{"compound": "CH3CHOH on Ru(0001) precovered with C7H11 (2,4-dimethylpentadienyl) at 1.3 per nm²", "system": "1.59 nm² cell, dmpd: 2,4-dimethylpentadienyl", "method": "r²SCAN+rVV10//rev-vdW-DF2", "remark": "the same calculation in rev-vdW-DF2 missed its lab check on clean surfaces; the clean surface's cell may differ in width", "adsorption energy relative to that on the clean surface (positive = destabilized) [eV]": 0.13}